- Si2Zr (No. 63), freestanding nanowire (growth direction [001], diameter 0.42 nm), one 3-atom ZrSi2 unit per period, alternative magnetic configuration with atomic moments totaling 0.45 μB, the largest 0.43 μB: PBEsol on rescaled r2SCAN geometries (remark: not checked against measurements; another spin state competes) specific ballistic conductance Gb/A along the wire axis at T = 300 K 1.18 ×10¹⁵ S/m²